First-principles data

According to DFT (LDA), RuAlCo (Pmm2, #25) (remark: not the ground state; doubtful: it includes the strain energy of another functional's geometry) has a formation energy of -0.33 eV/atom.

According to DFT (r2SCAN), Sc3ZrIr2Rh2 (P4mm) has a formation energy of -1.06 eV/atom.

According to DFT (r2SCAN), TaCu2Al (P63/mmc) has a formation energy of -0.05 eV/atom.

At the PET-OMAD-S (machine-learned potential) level, Ag3TlGa2Te6 (I-4, #82) shows a formation energy of -0.16 eV/atom.

At the vdW-DF-C09 level, Ru9O10 (P-1, #2) (remark: doubtful: it includes the strain energy of another functional's geometry) shows a formation energy of -0.49 eV/atom.

According to RPA@r2SCAN, HfFeRhAl (F-43m, #216) has a formation energy of -0.72 eV/atom.

At the rVV10 level, C2H6N4O2 (P21/c) shows a formation energy of -0.36 eV/atom.

According to r2SCAN+SOC, Hf6Sn2As (P-62m, #189) has a formation energy of -0.58 eV/atom.

According to DFT (PBEsol), CoMnS3 (P21/m, #11) has a formation energy of -0.59 eV/atom.

At the PET-OMat-S (machine-learned potential) level, Ru8Sn (I4/mmm, #139) shows a formation energy of 0.09 eV/atom.

At the DFT (PBEsol) level, ScGa2AlN4 (Pmm2, #25) shows a formation energy of -1.06 eV/atom.

At the MACE-MPA-0 (machine-learned potential) level, Ta3Mn8Cd (P3m1) shows a formation energy of -0.13 eV/atom.